Calculated properties

* HfTaC$_{2}$ in R-3m: optB88-vdW electronic DOS in a window of about ±0.2 eV centered on the Fermi energy 0.287 states/eV per atom, average Fermi velocity 7.260 10⁵ m/s
* Sn$_{2}$V$_{3}$Nb$_{3}$ in R32, +0.8% biaxial strain in the (0001) plane: RPBE electronic DOS in a window of about ±0.2 eV centered on the Fermi energy 1.285 states/eV per atom
* SnCd$_{7}$ in P4/mmm, +1.5% shear strain between [001] and [100]: DFT-LDA electronic DOS in a window of about ±0.2 eV centered on the Fermi energy 0.333 states/eV per atom, shearing stress -0.123 GPa
* Ti6MgAlC2 in P4/mmm: DFT (PBE) electronic DOS in a window of about ±0.2 eV centered on the Fermi energy 0.578 states/eV per atom
* GaBAs$_{2}$ in P3m1: PW91 (remark: doubtful) electronic DOS in a window of about ±0.2 eV centered on the Fermi energy 0.043 states/eV per atom
* TiSnN$_{2}$ in R-3m, at 15 GPa: DFT (PBEsol) (remark: doubtful) electronic DOS in a window of about ±0.2 eV centered on the Fermi energy 0.172 states/eV per atom
* Ta$_{3}$HfSi$_{2}$Ge$_{2}$ in Pm, at 3 GPa: DFT-LDA electronic DOS in a window of about ±0.2 eV centered on the Fermi energy 0.541 states/eV per atom
* Nb$_{2}$SrPbO$_{6}$ in P4/mmm, +2.4% biaxial strain in the (001) plane: WC electronic DOS in a window of about ±0.2 eV centered on the Fermi energy 0.321 states/eV per atom
* Sn$_{2}$Pd$_{3}$Ni$_{3}$ in Pmm2: DFT-LDA electronic DOS in a window of about ±0.2 eV centered on the Fermi energy 0.542 states/eV per atom
* AuSn2 in Fm-3m: MS2 electronic DOS in a window of about ±0.2 eV centered on the Fermi energy 0.509 states/eV per atom
* monoclinic cobalt monogermanide: DFT-LDA electronic DOS in a window of about ±0.2 eV centered on the Fermi energy 0.549 states/eV per atom
* NbP in P-6m2: DFT-LDA electronic DOS in a window of about ±0.2 eV centered on the Fermi energy 0.304 states/eV per atom, average Fermi velocity 3.095 10⁵ m/s
* WV$_{2}$TiN$_{4}$ in Pmm2, +0.8% biaxial strain in the (001) plane: WC electronic DOS in a window of about ±0.2 eV centered on the Fermi energy 0.144 states/eV per atom
* InCaGe in P-62m, on the lattice of CaCdGe: LAK (remark: doubtful) electronic DOS in a window of about ±0.2 eV centered on the Fermi energy 0.282 states/eV per atom
* TiNbSiGe in Pmm2, +2% biaxial strain in the (001) plane: RPBE electronic DOS in a window of about ±0.2 eV centered on the Fermi energy 0.572 states/eV per atom
* Sn$_{2}$Cu$_{3}$Ni$_{3}$ in Pm, -3% biaxial strain in the (001) plane: DFT (PBE) electronic DOS in a window of about ±0.2 eV centered on the Fermi energy 0.490 states/eV per atom, strain energy 14.90 meV per atom, direction-averaged in-plane stress σ$_{ip}$ (positive for tension) -5.252 GPa